Calculated properties

reaction Ru(EtCp)2* → Ru(EtCp)* + (EtCp)* on Ru(10-15) precovered with 1.2 (EtCp) per nm², lateral cell area: 1.69 nm² by rev-vdW-DF2 (remark: this method missed its lab check on clean surfaces' barriers) -> energy of the transition state relative to the gas-phase reactant -2.19 eV, energy of the transition state less that on the clean surface, both relative to the gas 0.83 eV
the reaction MoCl4* → MoCl3* + Cl* on Mo(110) precovered with 23.2 B per nm², 1.12 nm² cell by rev-vdW-DF2 (remark: this method missed its lab check on clean surfaces' barriers; the barrier may be too low, as DFT didn't follow the whole path) -> energy of the transition state relative to the gas-phase reactant -3.05 eV, energy of the transition state less that on the clean surface, both relative to the gas 2.52 eV